Computed values

Ca₂LaInO (#123)
functional: r²SCAN
real part of the dielectric function at 633 nm: 4.2
Im(ε) at 633 nm: 15

Ca₅GaBi₆ (#12)
functional: r2SCAN+rVV10
ρλ along the worst axis: 100 ×10⁻¹⁶ Ω m²

SrPdPtBi2 (P21/m)
functional: r2SCAN+rVV10
unscreened free-carrier plasma energy ħω_p: 3.76 eV
smallest principal Drude plasma energy ħω_p: 2.36 eV
lowest plasmon frequency: 11.27 eV
localized surface plasmon resonance quality factor −ε1/ε2 at 633 nm: 0.25
solar-weighted absorptance of an optically thick sample: 42 %
visible light transmission (VLT) through a 10 nm film: 39 %

CeYC₂Br₂ (#8)
functional: r2SCAN+rVV10
magnetisation μ0M: 0.082 T
spin polarization at the Fermi level: 16 %